Computed values

Calculations on gaseous TeCl(OSiMe3)⁺ (doublet, cation of: chloro(trimethylsiloxo)tellurium) with ωB97X-D3(BJ) yield a Te–Cl separation of 2.253 angstrom, a Te–O separation of 1.828 angstrom and a Cl-Te-O bond angle of 103 degrees.
Calculations on Hf on Al's site next to a vacancy of N in wurtzite AlN in P63mc (charge -1, spin 1/2, about C1 symmetry, nucleus: Al with 4 N at 1.87 to 1.90 Å, 5.3 Å from the atom with the most spin) with DD-PBE0 on HSE06 geometries (remark: the isotropic part lacks core polarization) yield a ²⁷Al isotropic hyperfine coupling constant of 28.8 MHz and a ²⁷Al dipolar hyperfine coupling b (A∥ = a_iso + 2b) of 1.78 MHz.
Calculations on Cl on O's site next to a vacancy of O in monoclinic ZrO2 in P21/c (charge 0, spin 1/2, on the O site with 3 Zr at a mean 2.09 Å and the O site with 3 Zr at a mean 2.09 Å, about C1 symmetry, nucleus: Zr with 6 O at 2.03 to 2.32 Å, 4.01 Å from the atom with the most spin) with PBEsol on HSE06 geometries (remark: hardly checked against measurements for such a metal; much of the isotropic part may be the PAW potential's error; the isotropic part is numerically unsure by about 3 MHz; the orbital term is left out, and may be large; the isotropic part lacks core polarization) yield an a_iso(⁹¹Zr) of 8.27 MHz.
Calculations on initially bare rutile TiO2(110), after replacing 5.2 O per nm² by S (1.15 nm² cell) with r²SCAN+rVV10 (remark: sensitive to the slab's thickness) yield a N_broken (back bonds, per cell) of 0.
Calculations on an O atom (bonded to 1 In and 2 Zn; 3.03 Å from the defect) at an O vacancy holding two H (charge 0; as two H on metals; the missing O was bonded to 2 In and 1 Zn; nearest metals Zn at 2.0 Å, In at 2.1 Å, Zn at 2.9 Å, In at 3.1 Å and Zn at 3.4 Å) in a-InGaZnO (In:Ga:Zn = 2:1:2) with DFT (r2SCAN) (remark: not checked against measurements; a learned potential made the glass; includes a lasting rearrangement of the glass; with the core hole its sign may differ) yield an initial-state O 1s core-level binding energy shift relative to the O average in the defect-free film of 0.49 eV and an initial-state O 1s core-level binding energy shift relative to the same atom in the defect-free structure of 0.25 eV.
With DFT (r2SCAN), we obtain for ZnO (P63mc) with Sc on 1.39% of the Zn sites (5.9×10²⁰ cm⁻³) (periodic array of neutral dopants, at the undoped r2SCAN lattice) (remark: not checked against measurements) a mean lattice strain Δa/a on cell relaxation of 0.147 %, a lattice strain Δc/c₀ at zero stress of 0.110 %, a linear strain transverse to c on releasing the cell constraint of 0.166 %, a dopant lattice expansion coefficient β = (Δa/a)/N of 2.50 Å^3 and a computed ΔEg from dopant-induced strain only of -0.006 eV.
With r²SCAN+rVV10, we obtain for the reaction CH3* → CH2* + H* (decomposition of an adsorbed fragment; the group's H moves to a surface Ge atom that is bonded to its site, and its C atom bonds to a surface Ge atom that is bonded to its site) at neighbouring atoms of two dimers in one row (Ge-CH3 and Ge-H) on Ge(001)-(2×1), bare except at the reaction site (in-plane supercell area 2.56 nm²) (remark: not checked against measurements) a reaction energy of 0.54 eV.
Calculations on the reaction Hf(HN(CH3)2)(N(CH3)2)2CpN* → Hf(N(CH3)2)2CpN* + HN(CH3)2* on Hf/N-terminated HfN(100) with rev-vdW-DF2 (remark: this method puts whole depositions too far uphill) yield a ΔE of reaction with adsorbates at infinite separation of -0.38 eV.
Calculations on a Zn atom (bonded to 5 O; 3.58 Å from the defect) at interstitial H (charge -1; as a hydroxyl; nearest metals Zn at 2.4 Å, Ga at 2.5 Å, Ga at 2.5 Å, Ga at 2.6 Å and Zn at 3.3 Å) in amorphous In-Ga-Zn oxide (In:Ga:Zn = 2:1:3) with LAK on r²SCAN geometries (remark: such values missed their lab check; a learned potential made the glass; metals trap two of the electrons, and in HSE06 such forms are almost never as stable as charge +1; includes a lasting rearrangement of the glass) yield a ⁶⁷Zn quadrupole coupling constant (C_Q) of 16.3 MHz.
With transition-state theory on r²SCAN+rVV10, we obtain for the reaction O-SiH3* + MeNH2 → O-SiH2(NHMe)* + H2 (co-reactant's ligand exchange; following O-H* + SiH3(NiPr2) → O-SiH3* + HNiPr2; the grafted Si is bonded to one O of the surface) on α-cristobalite SiO2(101) with 4.9 single silanols per nm² (1.63 nm² cell) (remark: this method missed its lab check on barriers; a higher saddle may lie on the way) a log10(r/s⁻¹) per free site from the gas at 1 Torr and 200 °C of -4.3, a log10(r/s⁻¹) per free site from the gas at 1 Torr and 300 °C of -3.6, a log10(r/s⁻¹) per free site from the gas at 1 Torr and 400 °C of -3.2, a decadic logarithm of the unimolecular rate constant (s⁻¹) for reaction of the adsorbed complex at 100 °C of -5.4, a decadic logarithm of the unimolecular rate constant (s⁻¹) for reaction of the adsorbed complex at 200 °C of -2.2 and a decadic logarithm of the unimolecular rate constant (s⁻¹) for reaction of the adsorbed complex at 300 °C of -0.1.
With r²SCAN-D4/SMD//B3LYP-D4, we obtain for the conversion of Si(OH)(NH₂)₂(N(SiH₃)₂) and H₂O₂ into Si(OH)(NH₂)₂(OOH) and SiH₃(NHSiH₃) in water (1 M undissociated species in pure water, implicit solvent only) (remark: checked against only a few measurements) a reaction Gibbs energy ΔrG at 25 °C of -26.6 kJ/mol.
With DFT (r2SCAN), we obtain for a C adatom dangling bond above a second-layer C, backed by three Si, near the SiO₂/4H-SiC interface on the polar faces (0.5 Å into the amorphous SiO2 from interface 1, the Si face, (0001), of 4H-SiC against SiO2, total charge +1, reaction: among the atoms of C-H + H in a bond of the channel, a step that breaks C-H, Si-C and Si-H and forms C-Si and C-H) (remark: one path at one site in one model; a more direct path may be much lower; the same calculation in HSE06 missed its lab check) a transition-state energy relative to the neutral dangling bond, gas-phase H₂ and a hole at the 4H-SiC valence-band maximum of -0.59 eV.
With rev-vdW-DF2, we obtain for a 6-atom Ni cluster on β-Si₃N₄(101̄0) with 4.5 NH₂ and 4.5 NH per nm² (no reaction with the surface) (remark: the same calculation in r2SCAN+rVV10 missed its lab check; an atom lies within the surface; the flat form isn't level) a flat-lying to heaped or upright conversion energy of -0.55 eV.
With LC-ωPBE-D3(BJ)/SMD//B3LYP-D4, we obtain for the aqueous cleavage of the Si-F bond of Si(OH)3-F by acid hydrolysis with H3O⁺ (2 further explicit waters, etchant at 1 mol/L, associative path) (remark: this method missed its lab check; probably too high, as the hydronium must stay beside the bond) a Gibbs free energy of the reactant complex relative to the separated reactants at 25 °C of 23.7 kJ/mol, a G_rel of the 1st TS (forming Si–O bond, 25 °C, zero at separated reactants) of 59.2 kJ/mol, a G(adduct intermediate) − G(separated reactants) at 25 °C of 56.3 kJ/mol, a free energy of the second transition state (Si–F bond breaking and 2 hydrogen transfers) with respect to the isolated reactants at 25 °C of 87.7 kJ/mol and a Gibbs free energy of the product complex relative to the separated reactants at 25 °C of 59.4 kJ/mol.
Calculations on a surface O atom (bonded to H and Sn, and to Ga of the adsorbate; level with the adsorbate-free surface's top heavy atom; one of 2 alike) beside the adsorbed product of the step O-H* + O-GaMe2* → (O)2GaMe* + CH4 (earlier: GaMe3 binds at O-H and loses Me as CH4) on hydroxylated rutile SnO₂(110), 4.7 OH_t and 4.7 OH_b per nm² (θ = 0.78 nm⁻²) with HSE06 ΔSCF on r²SCAN+rVV10 geometries (remark: its lab check passed, but had no case like this; the product may have lower forms) yield an O 1s binding energy (referenced to the vacuum level of the adsorbate-free surface, calibrated to one measured line) of 537.39 eV and a binding energy offset of the oxygen 1s photoemission peak from the substrate's own peak of 1.36 eV.
With PBE0-D3(BJ)//ωB97X-D3(BJ), we obtain for the reactant complex of the gas-phase protolysis Rh(acac)(cod) + H2O2 → Rh(OOH)(cod) + Hacac (singlet; Hacac: acetylacetone (enol), acac: acetylacetonate, cod: 1,5-cyclooctadiene) (remark: not checked against measurements) an enthalpy at 298 K with respect to the infinitely separated reactants of -31.0 kJ/mol.
Calculations on an O atom (neighbours Ga at 1.88 Å (which has 4 O), Ga at 1.95 Å (5 O), Ga at 1.95 Å (4 O); 3.85 Å from the defect) at an O vacancy (charge 0; the missing O was bonded to 2 Ga and 1 Zn; nearest metals Ga at 1.5 Å, Ga at 1.6 Å, Zn at 2.7 Å, Ga at 3.0 Å and Ga at 3.5 Å) in a-InGaZnO (In:Ga:Zn = 1:4:1) (broadening = 1 eV, energy calibrated to expt. ZnO peak) with r²SCAN with a full core hole (remark: such values missed their lab check; a learned potential made the glass) yield a X-ray absorption onset E_onset at the O K edge (0.25 Mb criterion) of 532.86 eV, a centre of gravity of the oxygen K-edge X-ray absorption spectrum over 528–548 eV of 538.39 eV, an energy position of peak 1 of 2 in the O K-edge X-ray absorption near-edge structure of 534.2 eV and an E_peak (O K-edge XAS, 2nd of 2 peaks) of 544.8 eV.
With DFT (r2SCAN), we obtain for a Ga_P center in gallium phosphide (spin magnetic moments of 3 and 2 μB in charge states +1 and 0, respectively) (remark: the spin is unsure; a lower electronic state was found; such energies were too low in their lab check) a vertical emission energy for radiative electron capture at charge state +1 of 1.39 eV and a vertical optical transition energy for hole ionization at q = +1 of 0.46 eV.
With PBEsol on HSE06 geometries, we obtain for Sc_Hf–W_Hf in monoclinic hafnium oxide (charge -1, spin 1, about C1 symmetry, nucleus: Hf with 7 O at 2.04 to 2.24 Å, 3.41 Å from the atom with the most spin) (remark: hardly checked against measurements for such a metal; the isotropic part lacks core polarization) a ¹⁷⁷Hf isotropic hyperfine parameter a_iso of 6.86 MHz and a ¹⁷⁷Hf dipolar HFC A_dip (A∥ = A_iso + 2A_dip) of 0.18 MHz.
With DFT (PBEsol), we obtain for diffusion of the pair of substitutional Ta and a vacancy on Si sites along the Σ11 (113)[1-10] symmetric tilt grain boundary in fluorite NiSi2 (remark: not checked against measurements) an activation energy for migration along [11̄0] of 2.29 eV, an activation energy for migration along [332̄] of 3.35 eV, a lowest activation energy for migration along the boundary minus that in the bulk of 0.85 eV and a migration barrier in the easiest direction minus the bulk's, plus the segregation energy of -0.83 eV.
With binary-encounter-Bethe (BEB) theory on G0W0 levels//ωB97X-D3(BJ), we obtain for gaseous CdBr (name: cadmium monobromide) (remark: this method missed its lab check) a σ_max (total electron-impact ionization) of 9.52 Å².
With RPBE on r²SCAN+rVV10 geometries, we obtain for a short-circuited Ru(0001)/ZrO₂(111)/Ru(0001) capacitor with a polar Pca2_1 film (6 cation planes thick, hcp Ru strained to fit the film, abrupt single-domain model, polarization counted from cubic fluorite, polarized from bottom to top, with one O vacancy just under cation plane 2 from the bottom (by its place in the cubic fluorite), on a site that is fourfold in the bulk, one per 46 Å², neutral cell) (remark: not checked against measurements; includes a local reversal of the film's polarization; the defect may be spread over several sites) an uncorrected E_vac relative to O₂ at 0 K of 4.56 eV.
Calculations on migration of the rhodium interstitial in titanium disilicide in No. 63 (a < c < b) with DFT (r2SCAN) yield a magnetic moment of Rh at the transition state of 0 Bohr magnetons, a relaxation volume at the saddle point of 24.8 Å^3, a minimum Rh-Si distance at the transition state of 2.25 angstrom and a minimum Rh-Ti distance at the transition state of 2.68 angstrom.
With ωB97X-D3(BJ), we obtain for the product complex of the gas-phase ligand exchange Ir(CH2CHCHCH2)Cp + Al(CH3)3 → Ir(CH2CHCHCH2)(CH3) + Al(CH3)2Cp (multiplicity = 1) an entropy relative to the separated reactants at 298 K and 1 bar of -188.6 J/(mol K), an Ir–Al bond length (additional bond between the reactants) of 2.47 angstrom, a Mayer bond order for the additional inter-reactant Ir-Al bond of 0.54 and a Hirshfeld charge of the first reactant fragment of 0.18 e.